First-principles data

* Ag$_2$ZnGeTe$_4$ (I$\bar{4}$, No. 82), temperature: 900, bands: hse06, carriers: holes, doping: 19: AMSET without the carriers' screening of phonons (r²SCAN's bands fitted to HSE06's, with spin-orbit coupling) inverse hole lifetime due to polar phonons in the impurity-free crystal at 900 K 54.9 per ps, thermoelectric power from AMSET for 10¹⁹ holes/cm³ at 900 K 392 uV/K
* kesterite Ag$_2$ZnSnTe$_4$, temperature: 900, bands: hse06, carriers: holes, doping: 19: AMSET without the carriers' screening of phonons (r²SCAN's bands fitted to HSE06's, with spin-orbit coupling) inverse hole lifetime due to polar phonons in the impurity-free crystal at 900 K 62.6 per ps, thermoelectric power from AMSET for 10¹⁹ holes/cm³ at 900 K 402 uV/K
* AgCuZnSiTe4 (I-4), temperature: 900, bands: hse06, carriers: holes, doping: 19: AMSET without the carriers' screening of phonons (r²SCAN's bands fitted to HSE06's, with spin-orbit coupling) inverse hole lifetime due to polar phonons in the impurity-free crystal at 900 K 60.8 per ps, thermoelectric power from AMSET for 10¹⁹ holes/cm³ at 900 K 412 uV/K